Simulation summary

PBEsol predicts that PtPbSe (space group Pca2_1, orthorhombic) has a N(E) within ~0.4 eV of E_F of 0.216 states/eV per atom, a Hill shear modulus of 45.24 GPa, a modulus of elasticity (Hill average) of 119.1 GPa, a ν (Hill average) of 0.317, a v_L (polycrystal) of 3.704 km/s and a polycrystalline shear wave velocity of 1.919 km/s. HSE06 gives Nb5VMo2 (space group C2, monoclinic) a N(E) within ~0.4 eV of E_F of 0.783 states/eV per atom, a highest Γ-point phonon frequency of the simulation cell of 249.8 cm-1 and an E_mix (ref. V3Mo and Nb3Mo, both Immm) of 26.48 meV/atom. optB88-vdW gives AgAuAl2 (space group P4mm, tetragonal) a N(E) within ~0.4 eV of E_F of 0.271 states/eV per atom. r²SCAN gives TaTi3C2 (space group P-3m1) a N(E) within ~0.4 eV of E_F of 0.750 states/eV per atom, a highest Γ-point phonon frequency of the simulation cell of 706.0 cm-1 and an E_mix (ref. Ti2C and Ta2C, both P-3m1) of 8.890 meV/atom. LDA gives Ca2Co2AgAuGe4 (space group C222, orthorhombic) (remark: not the ground state) a N(E) within ~0.4 eV of E_F of 0.710 states/eV per atom, a spin polarisation in the vicinity of the Fermi level of -20.82 % and a maximum local spin moment of 0.826 μ_B. MS0 predicts that In2TaAlB8 (space group P6/mmm, hexagonal) has a N(E) within ~0.4 eV of E_F of 0.260 states/eV per atom. BEEF-vdW predicts that W4Si3Ge5 (space group Imm2, orthorhombic) has a N(E) within ~0.4 eV of E_F of 0.231 states/eV per atom. PBEsol gives NbPt2 (space group Immm, orthorhombic) a N(E) within ~0.4 eV of E_F of 0.562 states/eV per atom. HSE06 predicts that MgHg3O4 (space group Cmmm, orthorhombic) has a N(E) within ~0.4 eV of E_F of 0.073 states/eV per atom and a highest Γ-point phonon frequency of the simulation cell of 439.7 cm-1. optB88-vdW gives Ta2Zr (space group C2/m, monoclinic) a N(E) within ~0.4 eV of E_F of 1.331 states/eV per atom. optB86b-vdW gives SrMgPdGe2 (space group F222, orthorhombic) a N(E) within ~0.4 eV of E_F of 0.397 states/eV per atom. HSE06 gives La3AsPSe (space group C2/c, monoclinic) a N(E) within ~0.4 eV of E_F of 0.276 states/eV per atom, a Hill shear modulus of 45.98 GPa, a modulus of elasticity (Hill average) of 114.3 GPa, a highest Γ-point phonon frequency of the simulation cell of 247.6 cm-1, an E_mix (ref. La3As2Se and La3P2Se, both Immm) of 1.857 meV/atom and a ν (Hill average) of 0.244. LDA gives TaTiN2 (space group P31m, trigonal) a N(E) within ~0.4 eV of E_F of 0.421 states/eV per atom. r²SCAN gives IrAl (space group P4/mmm, tetragonal) a N(E) within ~0.4 eV of E_F of 0.323 states/eV per atom. N12 predicts that MnRu2Al (space group R-3m) has a N(E) within ~0.4 eV of E_F of 0.464 states/eV per atom and a maximum local spin moment of 2.305 μ_B. LDA predicts that HfZrTiTe6 (space group P312, trigonal) has a N(E) within ~0.4 eV of E_F of 0.464 states/eV per atom. r²SCAN gives Rh3Pd3Zn3InGa2 (space group Cmm2, orthorhombic) a N(E) within ~0.4 eV of E_F of 0.329 states/eV per atom. HSE06 predicts that InGaAl2Sb4 (space group C2/m, monoclinic) has a N(E) within ~0.4 eV of E_F of 0.475 states/eV per atom. PBEsol predicts that TiV2SnS8 (space group P2/m) has a N(E) within ~0.4 eV of E_F of 0.542 states/eV per atom, a spin polarisation in the vicinity of the Fermi level of 61.60 % and a maximum local spin moment of 0.996 μ_B. r2SCAN+SOC gives Mg2Cu3PtZn6 (space group Imm2, orthorhombic) a N(E) within ~0.4 eV of E_F of 0.327 states/eV per atom. PBEsol predicts that WVC2 (space group P31m) (on the lattice of WTiC2) has a N(E) within ~0.4 eV of E_F of 0.387 states/eV per atom. LDA gives SnGe3Pb8 (space group P3m1, trigonal) a N(E) within ~0.4 eV of E_F of 0.269 states/eV per atom. PBEsol gives TiIrRhSn (space group I-4m2, tetragonal) a N(E) within ~0.4 eV of E_F of 0.542 states/eV per atom, a highest Γ-point phonon frequency of the simulation cell of 300.9 cm-1 and an E_mix (ref. TiRh2Sn and TiIr2Sn, both I4/mmm) of -7.526 meV/atom. PBEsol gives Sc3Ni (space group Immm) a N(E) within ~0.4 eV of E_F of 1.067 states/eV per atom. v2-sregTM gives Sc3Hf2AlRh6 (space group Immm, orthorhombic) ((010) plane strained biaxially by -3.6%, remaining dimensions unchanged) a N(E) within ~0.4 eV of E_F of 0.587 states/eV per atom. SCAN gives Zr2Sb (space group I4/mmm, tetragonal) a N(E) within ~0.4 eV of E_F of 0.657 states/eV per atom. LDA gives MoNb5N6 (space group P-6m2, hexagonal) a N(E) within ~0.4 eV of E_F of 0.290 states/eV per atom. HSE12s gives Ti3WAl2 (space group P4/mmm, tetragonal) a N(E) within ~0.4 eV of E_F of 0.452 states/eV per atom. r2SCAN+rVV10 predicts that W2V2Ge3Si5 (space group P4mm, tetragonal) has a N(E) within ~0.4 eV of E_F of 0.305 states/eV per atom. TPSS gives HfIr2Pt (space group Cmmm, orthorhombic) a N(E) within ~0.4 eV of E_F of 0.501 states/eV per atom. optB88-vdW predicts that MoZr3Nb2N6 (space group P-6m2, hexagonal) has a N(E) within ~0.4 eV of E_F of 0.452 states/eV per atom. r2SCAN+rVV10 predicts that WC-type MoN (space group P-6m2) has a N(E) within ~0.4 eV of E_F of 0.538 states/eV per atom.